Computed values

formula  space group  system  theory  remark  result
CuSe (cupric selenide)  P4₂/mmc, tetragonal  -  PBE+U  -  density of states within about 0.2 eV of the Fermi energy 0.359 states/eV per atom; average Fermi velocity 7.857 10⁵ m/s
Ti2AlN  P63/mmc  +0.5% biaxial strain in the (10-10) plane  DFT (PBE)  -  density of states within about 0.2 eV of the Fermi energy 0.471 states/eV per atom
ordered Na₀.₅Li₀.₅TaS₃  Cmmm, orthorhombic  -  DFT (r2SCAN)  -  density of states within about 0.2 eV of the Fermi energy 0.152 states/eV per atom
Zr₂TiNbC₂Si₂  Pmm2, orthorhombic  under biaxial strain of +0.8% in the (010) plane  DFT (PBE)  -  density of states within about 0.2 eV of the Fermi energy 0.530 states/eV per atom
Nb (columbium)  -  external pressure of 6 GPa  vdW-DF-cx  -  density of states within about 0.2 eV of the Fermi energy 1.430 states/eV per atom; average Fermi velocity 5.901 10⁵ m/s
ordered Zr₀.₅Ti₀.₅N  P6̄m2, hexagonal  under biaxial strain of +1.5% in the (0001) plane  DFT-LDA  -  density of states within about 0.2 eV of the Fermi energy 0.251 states/eV per atom; energy relative to the unstrained structure 8.508 meV/atom; ⟨σ_∥⟩ (tension positive) 9.335 GPa
Ag₅CuSn₂  Pm, monoclinic  under biaxial strain of +2.4% in the (001) plane  DFT (PBE)  -  density of states within about 0.2 eV of the Fermi energy 0.286 states/eV per atom
P (elemental phosphorus)  Cmce, orthorhombic  ε_biax = +2.4% in the (010) plane, all other strains zero  DFT-LDA  -  density of states within about 0.2 eV of the Fermi energy 0.045 states/eV per atom
AuNi2Sn  Ama2  -  DFT (PBE)  -  density of states within about 0.2 eV of the Fermi energy 0.649 states/eV per atom
MoSiC₂  R3m, rhombohedral  under biaxial strain of +2.4% in the (101̄0) plane  TPSS  -  density of states within about 0.2 eV of the Fermi energy 0.410 states/eV per atom; average Fermi velocity 2.940 10⁵ m/s
TaOSe  Cmmm, orthorhombic  -  DFT (r2SCAN)  -  density of states within about 0.2 eV of the Fermi energy 0.412 states/eV per atom
NiSb (nickel monoantimonide)  P6₃/mmc, hexagonal  initial structure: wurtzite  DFT (r2SCAN)  -  density of states within about 0.2 eV of the Fermi energy 0.684 states/eV per atom; energy relative to the P63/mmc phase 333.4 meV/atom
Ni₂Ge (dinickel germanide)  P6₃/mmc, hexagonal  -  DFT (PBE)  -  density of states within about 0.2 eV of the Fermi energy 0.604 states/eV per atom
Ni2GeSi  P21/m  at 7.5 GPa  PW91  -  density of states within about 0.2 eV of the Fermi energy 0.294 states/eV per atom
LaSe (lanthanum monoselenide)  Fm3̄m, cubic  same cell size and shape as LaTe  DFT (PBE)  -  density of states within about 0.2 eV of the Fermi energy 0.668 states/eV per atom; average Fermi velocity 6.796 10⁵ m/s; G_H 15.19 GPa; Hill-averaged Young's modulus 38.18 GPa; elastic stiffness coefficient c11 59.94 GPa; elastic stiffness coefficient c12 9.23 GPa
ordered W₀.₅Mo₀.₅N  Imm2, orthorhombic  -1% uniaxial strain parallel to [100]  DFT (r2SCAN)  -  density of states within about 0.2 eV of the Fermi energy 0.507 states/eV per atom; average Fermi velocity 6.046 10⁵ m/s; energy relative to the unstrained structure 1.930 meV/atom; axial stress under uniaxial loading (tensile positive) -5.761 GPa
MoP₂ (molybdenum diphosphide)  C2/m, monoclinic  under biaxial strain of +1.5% in the (001) plane  DFT (PBE)  -  density of states within about 0.2 eV of the Fermi energy 0.286 states/eV per atom; energy relative to the unstrained structure 6.827 meV/atom; ⟨σ_∥⟩ (tension positive) 4.732 GPa
LuIn₃  Pm3̄m, cubic  -  DFT (PBE)  -  density of states within about 0.2 eV of the Fermi energy 0.407 states/eV per atom; G_H 22.24 GPa; Hill-averaged Young's modulus 58.54 GPa; elastic stiffness coefficient c11 80.46 GPa; elastic stiffness coefficient c12 39.46 GPa; elastic stiffness coefficient c44 23.47 GPa
Ta₄GeC₃  P4̄3m, cubic  -  DFT-LDA  -  density of states within about 0.2 eV of the Fermi energy 0.363 states/eV per atom; elastic stiffness coefficient c11 262.9 GPa; elastic stiffness coefficient c12 153.1 GPa; elastic stiffness coefficient c44 -2.85 GPa
Nb₂CSi  Pmmn, orthorhombic  external pressure of 3 GPa  DFT (PBE)  -  density of states within about 0.2 eV of the Fermi energy 0.584 states/eV per atom
Ba-122 (barium iron arsenide)  -  -  DFT (PBE)  doubtful  density of states within about 0.2 eV of the Fermi energy 0.652 states/eV per atom
PtCdSeTe  P4/mmm, tetragonal  same cell size and shape as PtGeSeTe  DFT-LDA  -  density of states within about 0.2 eV of the Fermi energy 0.399 states/eV per atom
VTa2NbN4  P3m1  at 4.5 GPa  DFT (PBE)  -  density of states within about 0.2 eV of the Fermi energy 0.348 states/eV per atom
MnCoPdFe  P4mm  -  DFT (PBEsol)  -  density of states within about 0.2 eV of the Fermi energy 1.008 states/eV per atom; average Fermi velocity 2.091 10⁵ m/s; spin polarisation near the Fermi level -42.14 %; max. atomic spin moment m_s 3.386 μ_B